compound & symmetry & system & theory & remark & a_iso(⁶⁷Zn) [MHz] & axial component (A∥ − A_iso)/2 of the ⁶⁷Zn hyperfine tensor [MHz] \\
\hline
IGZO & P2/m & gallium vacancy neighboring tungsten on the indium site, Ga and Zn ordered in rows, charge +2, spin 1, on the In site with 6 O at a mean 2.19 Å, about C1 symmetry, nucleus: Zn with 4 O at 1.92 to 2.00 Å, 4.09 Å from the atom with the most spin & HSE06 hybrid DFT & the isotropic part lacks core polarization & -13.7 & 1.66 \\
wurtzite ZnO & P63mc & Sn on Zn's site, charge +1, spin 1/2, about C3v symmetry, nucleus: Zn with 4 O at 1.95 to 2.04 Å, 3.31 Å from the atom with the most spin, mean of 3 alike & r2SCAN on HSE06 geometries & probably depends on the cell's size; the isotropic part lacks core polarization & 16.1 & 0.22 \\
diamond cubic Si & Fd-3m & Ga on Si's site next to Zn on Si's site, charge 0, spin 1/2, about Cs symmetry, nucleus: Zn with 3 Si at 2.32 to 2.40 Å, part of the defect, 2.39 Å from the atom with the most spin & DD-PBE0 on HSE06 geometries & probably depends on the cell's size; the isotropic part lacks core polarization & -12.4 & 7.37 \\